Computed values

Compound  Space group  Method  Net moment [μB/atom]
CsLaCdTe3  Cmcm  HSE06+D3  0.0